## one additional H atom incorporated in an amorphous TaC matrix, average over structural realizations
r2SCAN meta-GGA results
remark: not checked against measurements; a learned potential made the glass
ZPE contribution to the permeation activation energy, referenced to H2 molecules in the gas phase: 0.03 eV

## one additional H atom incorporated in an amorphous Ta50C25N25 matrix, average over structural realizations
r2SCAN meta-GGA results
remark: not checked against measurements; the chain of hops may not join up in DFT; a cell of the glass isn't fully settled; the settled glass's own saddles weren't calculated, which makes the barrier unsure; a learned potential made the glass
ZPE contribution to the permeation activation energy, referenced to H2 molecules in the gas phase: 0.09 eV
ZPE correction to the diffusion activation energy: 0.02 eV

## one additional Br atom incorporated in an amorphous Ta36Si14N50 matrix, average over structural realizations
r2SCAN meta-GGA results
remark: not checked against measurements; one hop may have a higher saddle; an unconverged hop may be higher; leaves out a cell with no converged saddle; a learned potential made the glass
ZPE contribution to the permeation activation energy, referenced to Br2 molecules in the gas phase: 0.02 eV